Computed values

[r2SCAN] Hf₈C₂N₃ (C2/m), neutral vacancy on the N sublattice (site 1 of 2), 26-atom cell: average outward movement of the atoms coordinating the defect site = 0.056 Å, maximum change in position of a host atom = 0.108 Å
[r2SCAN] CaTaGe (P4/nmm), neutral vacancy on the Ta sublattice, 24-atom cell: average outward movement of the atoms coordinating the defect site = -0.018 Å, maximum change in position of a host atom = 0.071 Å
[HSE06] Zn₇S₅Se₂ (Imm2), neutral vacancy on the S sublattice (site 3 of 3), 28-atom cell: average outward movement of the atoms coordinating the defect site = -0.181 Å, maximum change in position of a host atom = 0.582 Å
[r2SCAN] InGa₃AlN₅ (Imm2), neutral vacancy on the N sublattice (site 1 of 5), 50-atom cell: average outward movement of the atoms coordinating the defect site = 0.032 Å, maximum change in position of a host atom = 0.129 Å
[r2SCAN] NaAlPb₂O₆ (R3), neutral Na-on-Al antisite, 40-atom cell: average outward movement of the atoms coordinating the defect site = 0.239 Å, maximum change in position of a host atom = 0.328 Å
[r2SCAN] Sc₉ZrAl₂ (P4/mmm), neutral Al-on-Sc antisite (site 1 of 4), 24-atom cell: average outward movement of the atoms coordinating the defect site = -0.044 Å, maximum change in position of a host atom = 0.067 Å
[r2SCAN] CaAu3Al7 (R-3c), neutral Al vacancy (9-fold site), 44-atom cell: average outward movement of the atoms coordinating the defect site = -0.017 Å, maximum change in position of a host atom = 0.079 Å
[r2SCAN] Au12CuIn3 (Amm2), neutral Au vacancy (site 5 of 7), 32-atom cell: average outward movement of the atoms coordinating the defect site = -0.074 Å, maximum change in position of a host atom = 0.146 Å